Computed values

Si0.5Ge0.5(100)-(2×1) slab whose dimer atoms each carry one Cl, surface Si atom (bonded to Cl and Si, and to 2 O of the adsorbate; 1.6 Å below the adsorbate-free surface's top heavy atom) beside reacted RuO4 (split into O2Ru (on Ge and Si), O (on Ge and Si) and O (on Si)), at a coverage of 0.82/nm² | r²SCAN ΔSCF on r²SCAN+rVV10 geometries (remark: its lab check passed, but had no case like this; one random arrangement of the alloy; other products may be lower) | E_B(Si 2p3/2) (adsorbate-free surface E_vac = 0, calibrated to one experimental line): 107.25 eV | Si 2p3/2 BE shift from the substrate signal: 1.94 eV | ΔBE_initial(Si 2p3/2) vs. substrate peak: 0.89 eV | final-state (screening) contribution to the Si 2p3/2 binding energy shift from the substrate line: 1.05 eV